Relaxed structures from a DFT study of a Ga vacancy near the interface of pseudomorphic In0.5Ga0.5As on InP(001)

They can include metastable forms and reference structures, such as a clean host or a free molecule. Learned potentials proposed many of the starting structures, and made any amorphous part.

A periodic cell (As56Ga23In72P40, charge -1), relaxed in r2SCAN:
191
Lattice="11.8138 0 0 0 11.8138 0 0 0 35.5036" pbc="T T T"
As 4.372 1.573 0.767
As 10.279 1.571 0.77
As 1.532 4.34 0.769
As 7.437 4.338 0.769
As 4.371 7.478 0.771
As 10.279 7.479 0.767
As 1.529 10.246 0.769
As 7.438 10.246 0.768
In 5.901 -0.001 2.209
Ga 2.95 2.954 2.245
Ga 8.856 2.952 2.247
In 5.901 5.905 2.212
In 11.809 5.907 2.21
Ga 2.947 8.86 2.246
Ga 8.855 8.859 2.244
In 11.807 11.813 2.214
As 1.597 1.461 3.694
As 7.501 1.457 3.693
As 4.298 4.446 3.697
As 10.206 4.447 3.693
As 1.594 7.367 3.695
As 7.503 7.366 3.694
As 4.297 10.355 3.693
As 10.202 10.352 3.696
In 5.898 8.859 5.148
In 5.898 2.948 5.153
In 11.808 2.954 5.151
Ga 2.944 5.905 5.178
Ga 8.852 5.903 5.177
In 11.802 8.856 5.153
Ga 2.945 11.812 5.177
Ga 8.845 11.807 5.179
As 4.309 1.472 6.633
As 10.213 1.474 6.621
As 1.578 4.431 6.634
As 7.487 4.426 6.629
As 4.309 7.384 6.627
As 10.212 7.38 6.633
As 1.576 10.336 6.628
As 7.478 10.332 6.637
Ga 8.851 2.943 8.09
Ga 2.945 2.951 8.095
In 5.895 5.904 8.107
In 11.8 5.906 8.12
Ga 8.841 8.848 8.101
Ga 2.94 8.858 8.091
In 5.886 11.804 8.127
In 11.794 11.811 8.107
As 1.574 1.485 9.558
As 7.495 1.478 9.565
As 4.303 4.421 9.564
As 10.206 4.408 9.566
As 1.586 7.394 9.567
As 7.488 7.373 9.577
As 4.278 10.322 9.579
As 10.199 10.325 9.56
In 5.908 2.958 11.047
Ga 2.942 5.905 11.029
Ga 8.845 5.873 11.043
In 11.803 8.87 11.046
Ga 2.904 11.811 11.039
Ga 8.84 11.799 11.034
In 11.811 2.956 11.058
In 5.878 8.842 11.051
As 4.28 1.484 12.467
As 10.223 1.452 12.499
As 7.492 4.414 12.544
As 1.583 4.453 12.512
As 10.235 7.341 12.476
As 4.29 7.354 12.515
As 7.47 10.337 12.489
As 1.531 10.369 12.538
Ga 8.826 8.789 13.895
In 5.823 11.795 13.947
Ga 8.906 2.929 13.988
Ga 2.949 2.963 13.961
In 5.886 5.894 14.025
In 11.812 5.908 14.027
Ga 2.918 8.863 13.951
In 11.786 0.053 14.081
As 7.478 1.409 15.409
As 7.484 7.413 15.418
As 4.295 10.276 15.416
As 10.107 10.281 15.412
As 1.62 1.545 15.484
As 4.319 4.377 15.474
As 10.237 4.404 15.477
As 1.569 7.443 15.466
Ga 8.852 5.946 16.858
Ga 3.047 6.011 16.892
In 6.252 9.244 16.936
As 8.363 11.352 16.878
Ga 3 11.802 16.854
In 5.931 2.896 16.984
In 0.051 3.007 17.035
In 11.754 8.889 16.993
As 10.244 1.358 18.21
As 4.551 7.477 18.235
As 7.473 4.529 18.345
As 1.542 10.468 18.346
As 4.543 1.179 18.404
As 1.629 4.614 18.378
As 10.088 7.447 18.418
In 8.942 2.918 19.848
In 11.773 0.089 19.892
In 3.054 2.896 19.872
In 5.918 5.971 19.895
In 11.766 5.996 19.923
In 3.012 8.875 19.851
In 8.498 9.213 19.865
In 6.28 11.415 19.871
P 7.411 1.459 21.323
P 10.33 10.349 21.342
P 1.504 1.509 21.371
P 4.477 4.427 21.355
P 10.358 4.434 21.375
P 1.496 7.439 21.359
P 7.382 7.431 21.397
P 4.478 10.314 21.385
In 2.992 0.013 22.816
In 8.901 0.037 22.836
In 5.948 2.934 22.818
In 2.963 5.909 22.808
In 8.88 5.932 22.826
In 11.812 8.894 22.831
In 0.034 2.98 22.854
In 5.89 8.837 22.902
P 4.456 1.487 24.322
P 10.367 1.5 24.338
P 7.406 4.435 24.312
P 1.503 4.454 24.334
P 10.354 7.402 24.325
P 1.497 10.36 24.314
P 7.406 10.357 24.321
P 4.413 7.359 24.356
In 0.024 0.012 25.799
In 5.929 0.007 25.796
In 2.978 2.962 25.797
In 8.877 2.97 25.801
In 0.013 5.926 25.799
In 5.922 5.893 25.8
In 2.949 8.87 25.803
In 8.871 8.878 25.796
P 1.495 1.488 27.287
P 7.398 1.487 27.287
P 4.445 4.433 27.297
P 10.353 4.447 27.287
P 1.482 7.394 27.297
P 7.394 7.388 27.277
P 4.442 10.347 27.28
P 10.354 10.35 27.285
In 2.967 0.006 28.761
In 8.872 0.008 28.76
In 0.012 2.962 28.757
In 5.92 2.954 28.765
In 2.963 5.914 28.764
In 8.869 5.917 28.761
In 0.004 8.87 28.765
In 5.915 8.864 28.751
P 4.434 1.488 30.249
P 10.342 1.494 30.244
P 1.49 4.429 30.247
P 7.399 4.43 30.246
P 4.434 7.4 30.244
P 10.336 7.4 30.249
P 1.491 10.338 30.246
P 7.396 10.334 30.24
In 0.005 0.006 31.701
In 5.914 0 31.702
In 2.959 2.957 31.742
In 8.867 2.958 31.741
In 0.004 5.911 31.702
In 5.912 5.911 31.7
In 2.959 8.865 31.741
In 8.862 8.866 31.742
P 1.474 1.458 33.207
P 7.382 1.457 33.204
P 4.44 4.459 33.205
P 10.347 4.458 33.207
P 1.474 7.365 33.205
P 7.379 7.364 33.207
P 4.44 10.364 33.207
P 10.346 10.366 33.205
In 2.953 0.001 34.713
In 8.861 0.002 34.713
In 0 2.955 34.662
In 5.908 2.955 34.659
In 2.954 5.909 34.712
In 8.86 5.908 34.713
In 0 8.863 34.659
In 5.906 8.86 34.662

A periodic cell (As56Ga23In72P40, net moment 1 μB), relaxed in r2SCAN:
191
Lattice="11.8138 0 0 0 11.8138 0 0 0 35.5036" pbc="T T T"
As 4.375 1.575 0.768
As 10.282 1.575 0.768
As 1.533 4.341 0.769
As 7.44 4.342 0.768
As 4.373 7.481 0.769
As 10.281 7.482 0.768
As 1.533 10.248 0.768
As 7.44 10.249 0.768
In 0.006 0.012 2.208
In 5.913 0.011 2.208
Ga 2.959 2.964 2.244
Ga 8.866 2.965 2.243
In 0.006 5.918 2.208
In 5.912 5.918 2.209
Ga 2.958 8.87 2.244
Ga 8.865 8.872 2.244
As 1.608 1.473 3.695
As 7.515 1.473 3.694
As 4.309 4.461 3.695
As 10.217 4.462 3.694
As 1.606 7.379 3.695
As 7.513 7.381 3.696
As 4.31 10.368 3.693
As 10.216 10.37 3.694
In 0.011 2.975 5.147
In 5.918 2.972 5.146
In 0.008 8.881 5.145
In 5.916 8.882 5.15
Ga 2.963 0.018 5.174
Ga 8.869 0.02 5.176
Ga 2.962 5.925 5.175
Ga 8.87 5.927 5.173
As 4.331 1.498 6.629
As 10.236 1.503 6.631
As 1.597 4.452 6.634
As 7.505 4.452 6.629
As 4.326 7.406 6.631
As 10.232 7.409 6.63
As 1.597 10.357 6.629
As 7.503 10.362 6.634
In 0.015 0.029 8.105
In 5.92 0.03 8.115
Ga 2.973 2.979 8.087
Ga 8.875 2.985 8.091
In 0.013 5.94 8.108
In 5.92 5.933 8.106
Ga 2.963 8.885 8.091
Ga 8.87 8.888 8.091
As 1.619 1.51 9.563
As 7.518 1.524 9.572
As 4.326 4.451 9.568
As 10.226 4.465 9.571
As 1.607 7.422 9.574
As 7.511 7.422 9.569
As 4.322 10.353 9.568
As 10.231 10.361 9.564
Ga 2.974 0.027 11.03
Ga 8.875 0.034 11.02
In 0.032 3 11.022
Ga 2.971 5.938 11.027
Ga 8.87 5.952 11.038
In 0.015 8.902 11.049
In 5.934 3.003 11.055
In 5.909 8.88 11.051
As 4.35 1.494 12.501
As 10.257 1.51 12.477
As 1.609 4.481 12.504
As 7.5 4.511 12.534
As 4.326 7.389 12.521
As 10.234 7.423 12.517
As 1.613 10.381 12.516
As 7.505 10.386 12.489
Ga 2.992 2.994 13.933
Ga 8.931 3.029 13.909
In 0.061 0.095 13.98
In 0.022 5.956 13.994
Ga 2.975 8.884 13.972
Ga 8.834 8.897 13.954
In 5.902 11.808 14.003
In 5.921 5.982 14.07
As 7.566 1.547 15.382
As 1.666 1.55 15.443
As 10.225 4.474 15.439
As 10.238 10.4 15.403
As 4.335 4.403 15.456
As 1.589 7.455 15.46
As 7.487 7.535 15.512
As 4.356 10.294 15.473
Ga 3.021 0.012 16.86
In 0.027 2.999 16.886
Ga 2.957 5.92 16.877
Ga 8.855 5.989 16.871
As 8.713 11.73 16.884
In 5.921 2.923 16.974
In 11.78 8.893 16.983
In 6.06 9.109 17.189
As 10.26 1.365 18.23
As 7.456 4.551 18.333
As 4.397 7.313 18.305
As 1.575 10.447 18.336
As 4.554 1.19 18.398
As 1.545 4.526 18.372
As 10.108 7.458 18.417
In 6.234 11.307 19.801
In 3.021 2.853 19.864
In 8.811 2.903 19.868
In 5.869 5.901 19.938
In 11.729 5.953 19.92
In 2.953 8.814 19.897
In 8.478 9.128 19.887
In 11.775 11.764 19.91
P 7.346 1.37 21.29
P 1.448 1.468 21.342
P 10.321 4.368 21.346
P 4.427 4.363 21.374
P 1.442 7.378 21.381
P 7.338 7.375 21.406
P 4.448 10.266 21.371
P 10.287 10.292 21.355
In 8.864 0.004 22.838
In 5.909 2.867 22.82
In 2.932 5.866 22.83
In 8.844 5.869 22.825
In 2.951 11.782 22.799
In 11.811 2.936 22.857
In 5.86 8.806 22.911
In 11.776 8.84 22.859
P 4.411 1.433 24.313
P 10.333 1.461 24.333
P 1.466 4.409 24.332
P 7.369 4.378 24.3
P 10.31 7.346 24.322
P 1.467 10.321 24.307
P 7.378 10.322 24.317
P 4.386 7.324 24.355
In 2.949 2.923 25.8
In 8.85 2.935 25.808
In 5.898 5.855 25.798
In 11.798 5.888 25.807
In 2.925 8.838 25.809
In 8.841 8.841 25.8
In 5.898 11.784 25.8
In 11.811 11.791 25.801
P 1.468 1.454 27.284
P 7.369 1.454 27.281
P 4.42 4.399 27.288
P 10.325 4.413 27.287
P 1.456 7.363 27.291
P 7.367 7.352 27.273
P 4.416 10.315 27.28
P 10.329 10.316 27.277
In 5.901 2.931 28.767
In 11.808 2.937 28.761
In 2.946 5.889 28.762
In 8.851 5.894 28.765
In 5.898 8.838 28.754
In 11.8 8.847 28.767
In 2.948 11.796 28.765
In 8.854 11.796 28.759
P 4.417 1.468 30.247
P 10.323 1.47 30.24
P 1.474 4.408 30.243
P 7.381 4.409 30.243
P 4.416 7.377 30.241
P 10.32 7.379 30.246
P 1.474 10.316 30.243
P 7.38 10.312 30.236
In 2.95 2.945 31.743
In 8.858 2.945 31.741
In 5.903 5.899 31.702
In 11.81 5.899 31.702
In 2.95 8.852 31.742
In 8.854 8.854 31.744
In 5.906 11.801 31.701
In 11.81 11.807 31.702
P 1.466 1.448 33.205
P 7.374 1.447 33.203
P 4.432 4.448 33.204
P 10.339 4.449 33.204
P 1.466 7.355 33.204
P 7.372 7.355 33.205
P 4.433 10.354 33.204
P 10.338 10.356 33.203
In 2.955 0.001 34.712
In 8.862 0.002 34.713
In 0.002 2.955 34.66
In 5.909 2.954 34.659
In 2.954 5.908 34.712
In 8.861 5.908 34.712
In 0.001 8.862 34.659
In 5.907 8.861 34.661

A periodic cell (As56Ga23In72P40, net moment 1 μB), relaxed in r2SCAN:
191
Lattice="11.8138 0 0 0 11.8138 0 0 0 35.5036" pbc="T T T"
As 4.373 1.567 0.77
As 10.28 1.564 0.77
As 1.533 4.333 0.77
As 7.438 4.334 0.768
As 4.373 7.472 0.769
As 10.28 7.474 0.77
As 1.529 10.241 0.77
As 7.439 10.24 0.77
Ga 2.949 2.947 2.248
Ga 8.856 2.946 2.245
In 5.901 5.898 2.213
In 11.81 5.9 2.211
Ga 2.949 8.853 2.245
Ga 8.856 8.853 2.248
In 5.902 11.807 2.211
In 11.806 11.805 2.216
As 1.595 1.452 3.697
As 7.503 1.452 3.696
As 4.299 4.439 3.701
As 10.206 4.439 3.694
As 1.597 7.358 3.696
As 7.503 7.358 3.697
As 4.299 10.346 3.695
As 10.202 10.345 3.703
In 5.898 2.94 5.155
In 11.804 2.943 5.152
Ga 2.944 5.897 5.182
Ga 8.852 5.894 5.176
In 11.805 8.846 5.153
In 5.898 8.85 5.151
Ga 2.943 11.801 5.177
Ga 8.844 11.803 5.183
As 4.305 1.462 6.634
As 10.214 1.466 6.633
As 1.574 4.42 6.638
As 7.488 4.415 6.633
As 4.306 7.377 6.635
As 10.215 7.368 6.634
As 1.577 10.324 6.633
As 7.472 10.328 6.643
Ga 2.937 2.934 8.094
Ga 8.844 2.931 8.099
In 5.896 5.893 8.106
In 11.792 5.887 8.122
Ga 2.935 8.846 8.101
Ga 8.848 8.848 8.089
In 5.868 11.791 8.131
In 11.795 11.795 8.112
As 1.575 1.465 9.574
As 7.489 1.451 9.57
As 4.295 4.407 9.559
As 10.202 4.393 9.583
As 1.57 7.382 9.575
As 7.488 7.381 9.562
As 4.258 10.316 9.604
As 10.204 10.308 9.57
In 5.888 2.926 11.032
Ga 2.932 5.886 11.017
Ga 8.842 5.895 11.023
In 5.891 8.846 11.045
Ga 8.835 11.771 11.039
In 11.794 2.911 11.068
In 11.803 8.858 11.067
Ga 2.878 11.788 11.082
As 4.291 1.448 12.497
As 10.185 1.425 12.521
As 1.574 4.422 12.497
As 7.464 4.435 12.478
As 10.218 7.346 12.504
As 4.28 7.36 12.482
As 7.476 10.316 12.519
As 1.474 10.368 12.614
Ga 2.911 2.908 13.943
Ga 8.832 2.948 13.931
Ga 2.942 8.864 13.939
In 5.9 0.001 14.009
In 5.84 5.861 13.965
In 11.807 5.881 14.001
Ga 8.797 8.761 13.957
In 11.623 11.801 14.193
As 7.514 1.501 15.409
As 4.275 4.36 15.426
As 10.234 4.353 15.418
As 7.447 7.319 15.406
As 1.611 7.397 15.41
As 4.343 10.259 15.431
As 1.564 1.488 15.466
As 9.963 10.165 15.648
Ga 8.866 5.859 16.809
Ga 2.933 11.734 16.809
In 5.971 2.968 16.895
Ga 3.017 5.953 16.86
In -0.001 8.788 16.937
In 11.797 2.932 17.021
In 6.156 9.021 16.971
As 8.204 10.762 17.53
As 10.164 1.281 18.184
As 4.4 1.341 18.255
As 1.6 4.553 18.327
As 10.285 7.202 18.335
As 4.472 7.383 18.276
As 1.499 10.441 18.333
As 7.467 4.533 18.351
In 8.854 9.023 19.612
In 8.976 2.925 19.797
In 2.951 8.854 19.827
In 11.764 0.114 19.878
In 2.999 2.955 19.877
In 5.935 5.962 19.918
In 0.035 5.877 19.966
In 5.749 0.149 20.102
P 7.444 7.521 21.266
P 10.344 10.328 21.299
P 1.501 1.511 21.368
P 7.449 1.506 21.355
P 4.481 4.426 21.362
P 10.349 4.401 21.393
P 1.499 7.413 21.374
P 4.423 10.274 21.397
In 2.978 5.905 22.831
In 8.874 5.975 22.769
In 11.804 8.879 22.825
In 8.897 11.778 22.825
In 2.945 0.014 22.855
In 0.024 2.958 22.877
In 5.939 2.967 22.867
In 5.966 8.847 22.865
P 4.45 1.48 24.321
P 10.347 1.464 24.319
P 1.503 4.446 24.331
P 7.425 4.474 24.291
P 4.455 7.38 24.316
P 10.345 7.397 24.312
P 1.477 10.339 24.319
P 7.406 10.351 24.336
In 0.008 0.002 25.811
In 5.922 0.008 25.811
In 2.971 2.958 25.808
In 8.879 2.969 25.783
In 0.009 5.92 25.796
In 5.925 5.904 25.8
In 2.969 8.861 25.792
In 8.877 8.863 25.81
P 1.489 1.479 27.281
P 7.4 1.494 27.273
P 4.448 4.435 27.283
P 10.351 4.438 27.275
P 1.488 7.39 27.276
P 7.395 7.383 27.282
P 4.44 10.341 27.277
P 10.349 10.34 27.29
In 2.962 0 28.765
In 8.868 0.009 28.762
In 0.008 2.957 28.758
In 5.919 2.955 28.765
In 2.962 5.91 28.761
In 8.87 5.906 28.764
In 0.012 8.861 28.765
In 5.914 8.86 28.759
P 4.433 1.486 30.24
P 10.34 1.49 30.241
P 1.49 4.424 30.239
P 7.398 4.424 30.244
P 4.431 7.394 30.241
P 10.34 7.391 30.241
P 1.49 10.331 30.244
P 7.395 10.333 30.236
In 0.004 0 31.703
In 2.958 2.953 31.742
In 8.866 2.953 31.746
In 0.005 5.905 31.704
In 5.911 5.907 31.703
In 2.959 8.859 31.746
In 8.864 8.861 31.739
In 5.911 11.812 31.704
P 1.474 1.453 33.203
P 7.381 1.452 33.204
P 4.439 4.452 33.203
P 10.347 4.452 33.206
P 1.474 7.359 33.204
P 7.381 7.361 33.202
P 4.439 10.359 33.206
P 10.345 10.36 33.202
In 0.001 2.949 34.664
In 5.907 2.95 34.661
In 2.954 5.903 34.714
In 8.86 5.905 34.714
In -0.001 8.857 34.661
In 5.908 8.856 34.663
In 2.952 11.811 34.716
In 8.86 11.809 34.714

A periodic cell (As56Ga23In72P40, charge +1), relaxed in r2SCAN:
191
Lattice="11.8138 0 0 0 11.8138 0 0 0 35.5036" pbc="T T T"
As 4.362 1.582 0.772
As 10.268 1.582 0.773
As 1.52 4.348 0.772
As 7.428 4.348 0.769
As 4.362 7.489 0.772
As 10.269 7.488 0.772
As 1.521 10.254 0.77
As 7.426 10.258 0.775
In 5.896 0.021 2.214
In 11.804 0.015 2.207
Ga 2.943 2.972 2.244
Ga 8.849 2.975 2.245
In 5.898 5.923 2.207
In 11.804 5.925 2.211
Ga 2.943 8.879 2.245
Ga 8.851 8.88 2.245
As 1.585 1.484 3.693
As 7.489 1.495 3.702
As 4.288 4.476 3.696
As 10.192 4.477 3.699
As 1.585 7.394 3.7
As 7.493 7.392 3.693
As 4.285 10.383 3.699
As 10.196 10.383 3.699
In 11.799 2.983 5.138
In 5.893 8.891 5.14
In 11.801 8.895 5.149
Ga 2.933 0.033 5.175
Ga 8.843 0.038 5.17
In 5.891 2.998 5.155
Ga 2.942 5.942 5.173
Ga 8.844 5.945 5.174
As 4.294 1.52 6.631
As 10.203 1.525 6.631
As 1.567 4.467 6.622
As 7.466 4.493 6.647
As 4.299 7.432 6.634
As 10.2 7.432 6.636
As 1.565 10.379 6.643
As 7.472 10.38 6.624
In 5.878 0.038 8.098
In 11.781 0.046 8.109
Ga 2.931 3.003 8.08
Ga 8.834 3.007 8.078
In 5.894 5.989 8.13
In 11.8 5.953 8.089
Ga 2.941 8.91 8.092
Ga 8.839 8.924 8.084
As 1.578 1.523 9.565
As 7.483 1.525 9.552
As 4.289 4.479 9.554
As 10.184 4.491 9.558
As 1.573 7.442 9.556
As 7.457 7.529 9.603
As 4.29 10.383 9.586
As 10.182 10.384 9.586
Ga 2.934 0.046 11.04
Ga 8.788 0.031 11.033
In 5.85 2.958 11.002
In 11.796 3.013 11.002
Ga 2.938 5.967 11
Ga 8.848 6.031 10.976
In 11.798 8.91 11.033
In 5.904 9.025 11.15
As 7.428 4.552 12.401
As 4.305 1.492 12.513
As 10.214 1.467 12.497
As 1.548 4.511 12.462
As 4.307 7.424 12.484
As 10.184 7.465 12.516
As 1.557 10.389 12.515
As 7.423 10.586 12.692
Ga 9.102 3.301 13.591
Ga 2.931 3.02 13.863
Ga 2.971 8.915 13.931
In 0.007 0.043 14.047
In 0 5.988 13.965
In 5.861 5.954 13.999
Ga 8.797 8.948 13.958
In 5.968 0.438 14.324
As 1.666 1.51 15.414
As 4.32 4.361 15.388
As 10.234 4.403 15.414
As 1.643 7.416 15.416
As 7.511 7.415 15.416
As 4.362 10.369 15.384
As 10.251 10.284 15.51
In 5.965 2.543 16.446
As 8.804 0.018 16.844
Ga 8.797 5.84 16.838
Ga 2.979 5.859 16.828
In 0.016 2.881 16.884
In 5.899 8.868 16.88
Ga 2.978 11.754 16.867
In 0.036 8.767 16.984
As 7.369 4.256 18.084
As 4.429 1.345 18.266
As 1.55 4.473 18.31
As 4.405 7.236 18.306
As 10.268 7.168 18.321
As 1.581 10.363 18.348
As 10.325 1.257 18.363
As 7.537 10.351 18.372
In 2.999 2.895 19.844
In 8.821 2.901 19.824
In 5.941 5.729 19.803
In 0.022 5.829 19.944
In 8.928 8.735 19.936
In 2.998 8.783 19.9
In 5.927 11.796 19.917
In 0.065 11.695 19.993
P 10.338 4.316 21.341
P 7.369 7.264 21.315
P 1.515 1.45 21.366
P 7.399 1.452 21.379
P 4.459 4.347 21.354
P 1.484 7.346 21.379
P 10.36 10.24 21.414
P 4.485 10.258 21.361
In 2.978 5.847 22.832
In 8.872 5.829 22.827
In 5.937 8.764 22.847
In 2.992 11.758 22.837
In 0.013 2.888 22.866
In 5.92 2.904 22.881
In 0.029 8.793 22.911
In 8.87 11.762 22.855
P 4.441 1.421 24.333
P 10.347 1.418 24.332
P 1.49 4.384 24.315
P 7.4 4.386 24.335
P 4.439 7.323 24.323
P 10.334 7.308 24.325
P 1.509 10.301 24.331
P 7.396 10.27 24.313
In 2.961 2.909 25.811
In 8.874 2.907 25.819
In 0.013 5.854 25.813
In 5.92 5.863 25.818
In 2.975 8.815 25.816
In 8.874 8.809 25.812
In 0.019 11.769 25.818
In 5.922 11.755 25.808
P 1.482 1.442 27.289
P 7.388 1.431 27.281
P 4.435 4.393 27.284
P 10.345 4.392 27.29
P 1.482 7.345 27.28
P 7.388 7.347 27.289
P 4.44 10.3 27.29
P 10.346 10.297 27.282
In 0.008 2.922 28.775
In 5.914 2.919 28.765
In 2.961 5.877 28.771
In 8.869 5.876 28.774
In 0.009 8.827 28.768
In 5.917 8.829 28.775
In 2.963 11.784 28.773
In 8.87 11.78 28.77
P 4.426 1.463 30.246
P 10.332 1.461 30.246
P 1.483 4.401 30.246
P 7.388 4.398 30.243
P 4.424 7.369 30.246
P 10.333 7.37 30.246
P 1.483 10.307 30.244
P 7.392 10.308 30.247
In 2.957 2.939 31.749
In 8.862 2.937 31.747
In 0.003 5.891 31.708
In 5.91 5.89 31.707
In 2.956 8.845 31.749
In 8.864 8.845 31.75
In 0.003 11.797 31.708
In 5.911 11.798 31.708
P 1.466 1.447 33.207
P 7.373 1.447 33.208
P 4.432 4.447 33.208
P 10.338 4.447 33.206
P 1.466 7.354 33.207
P 7.372 7.354 33.207
P 4.432 10.354 33.207
P 10.338 10.354 33.209
In 2.951 0 34.715
In 8.857 0.001 34.717
In 5.904 2.952 34.662
In 11.81 2.952 34.663
In 2.951 5.907 34.716
In 8.858 5.907 34.715
In 5.905 8.86 34.664
In 11.811 8.859 34.663

A periodic cell (As56Ga23In72P40, charge -1, net moment 2 μB), relaxed in r2SCAN:
191
Lattice="11.8138 0 0 0 11.8138 0 0 0 35.5036" pbc="T T T"
As 4.374 1.57 0.768
As 10.28 1.57 0.767
As 1.532 4.338 0.767
As 7.439 4.338 0.767
As 4.374 7.477 0.767
As 10.281 7.477 0.767
As 1.532 10.245 0.768
As 7.439 10.245 0.767
In -0.001 0 2.212
In 5.907 0 2.212
Ga 2.953 2.954 2.245
Ga 8.86 2.954 2.244
In 0 5.907 2.212
In 5.906 5.907 2.211
Ga 2.953 8.861 2.245
Ga 8.86 8.861 2.244
As 1.601 1.461 3.694
As 7.509 1.461 3.694
As 4.304 4.447 3.694
As 10.211 4.447 3.694
As 1.602 7.367 3.694
As 7.508 7.368 3.694
As 4.305 10.354 3.694
As 10.21 10.354 3.694
Ga 2.953 0 5.177
Ga 8.86 0 5.178
In 5.906 2.954 5.152
In 11.812 2.953 5.154
Ga 2.953 5.907 5.178
Ga 8.86 5.907 5.177
In 0 8.861 5.152
In 5.908 8.862 5.154
As 4.317 1.476 6.63
As 10.226 1.474 6.633
As 1.588 4.431 6.631
As 7.495 4.43 6.63
As 4.318 7.383 6.631
As 10.225 7.384 6.63
As 1.588 10.338 6.63
As 7.493 10.341 6.633
In 5.904 0.003 8.121
Ga 8.856 2.949 8.095
Ga 2.953 2.953 8.096
In 5.908 5.907 8.115
In 11.812 5.908 8.115
Ga 2.953 8.862 8.096
Ga 8.863 8.865 8.095
In 0.001 11.811 8.121
As 1.601 1.486 9.572
As 7.502 1.486 9.572
As 4.311 4.419 9.568
As 10.218 4.417 9.563
As 1.594 7.395 9.568
As 7.502 7.398 9.563
As 4.305 10.329 9.572
As 10.218 10.329 9.572
Ga 2.953 0 11.049
Ga 8.86 0 11.044
Ga 2.953 5.907 11.031
Ga 8.86 5.907 11.021
In 11.81 2.948 11.057
In 5.904 2.951 11.063
In 0.001 8.863 11.063
In 5.909 8.867 11.057
As 4.329 1.452 12.522
As 10.219 1.466 12.508
As 1.591 4.444 12.498
As 7.488 4.462 12.495
As 4.314 7.371 12.498
As 10.231 7.352 12.495
As 7.5 10.348 12.508
As 1.576 10.362 12.522
Ga 2.94 2.94 13.954
Ga 8.846 2.965 13.957
In 0 5.895 14.014
In 5.905 5.919 14.014
Ga 8.873 8.849 13.957
Ga 2.965 8.875 13.954
In 5.949 0.007 14.054
In 11.77 11.808 14.054
As 1.572 1.525 15.446
As 4.303 4.395 15.422
As 10.229 4.385 15.439
As 1.602 7.42 15.422
As 7.49 7.43 15.439
As 4.334 10.29 15.446
As 7.571 1.504 15.458
As 10.148 10.31 15.458
Ga 2.953 0 16.831
Ga 8.86 5.907 16.836
In 5.937 2.939 16.92
Ga 2.953 5.907 16.87
In 11.783 8.876 16.92
In 11.732 2.879 17.038
In 5.987 8.936 17.038
As 10.064 1.207 18.142
As 7.655 10.608 18.141
As 4.384 1.357 18.328
As 1.536 4.518 18.325
As 7.464 4.527 18.342
As 4.37 7.296 18.325
As 10.255 7.287 18.342
As 1.522 10.458 18.328
In 11.72 0.085 19.843
In 8.943 2.885 19.809
In 8.777 8.93 19.809
In 5.999 11.73 19.843
In 2.96 2.94 19.874
In 5.909 5.909 19.929
In 11.81 5.906 19.929
In 2.946 8.875 19.874
P 7.385 1.493 21.341
P 10.335 10.322 21.341
P 1.451 1.49 21.356
P 4.437 4.403 21.379
P 10.338 4.398 21.371
P 1.469 7.412 21.379
P 7.382 7.417 21.371
P 4.455 10.324 21.356
In 2.953 0 22.802
In 8.86 0 22.802
In 5.922 2.935 22.847
In 2.953 5.907 22.828
In 8.86 5.907 22.814
In 11.798 8.88 22.847
In 0.002 2.953 22.861
In 5.903 8.861 22.861
P 4.423 1.467 24.319
P 10.33 1.466 24.324
P 1.482 4.438 24.331
P 7.389 4.434 24.322
P 4.424 7.377 24.331
P 10.33 7.381 24.322
P 1.483 10.347 24.318
P 7.39 10.348 24.324
In 0.001 0.002 25.794
In 5.905 -0.001 25.794
In 2.957 2.952 25.796
In 8.862 2.952 25.794
In 5.909 5.902 25.797
In 11.811 5.912 25.797
In 2.949 8.863 25.796
In 8.857 8.863 25.794
P 1.476 1.477 27.283
P 7.381 1.477 27.282
P 4.432 4.429 27.285
P 10.338 4.432 27.283
P 1.474 7.385 27.285
P 7.382 7.383 27.283
P 4.43 10.338 27.283
P 10.339 10.338 27.282
In 2.953 0 28.759
In 8.86 0 28.756
In 0 2.955 28.756
In 5.908 2.952 28.758
In 2.953 5.907 28.758
In 8.86 5.907 28.759
In 5.905 8.86 28.756
In 11.812 8.862 28.758
P 4.424 1.485 30.243
P 10.331 1.485 30.241
P 1.482 4.423 30.242
P 7.389 4.423 30.243
P 4.424 7.392 30.242
P 10.331 7.392 30.243
P 1.482 10.33 30.243
P 7.388 10.329 30.241
In -0.001 0.001 31.699
In 5.907 -0.001 31.699
In 2.953 2.954 31.74
In 8.86 2.953 31.739
In -0.001 5.907 31.7
In 5.906 5.907 31.7
In 2.953 8.861 31.74
In 8.859 8.861 31.739
P 1.47 1.454 33.204
P 7.377 1.453 33.203
P 4.436 4.454 33.204
P 10.343 4.454 33.204
P 1.47 7.361 33.204
P 7.377 7.361 33.204
P 4.436 10.361 33.204
P 10.342 10.361 33.203
In 2.953 0 34.712
In 8.86 0 34.711
In 0 2.954 34.66
In 5.907 2.953 34.659
In 2.953 5.907 34.712
In 8.86 5.907 34.711
In -0.001 8.861 34.659
In 5.906 8.861 34.66
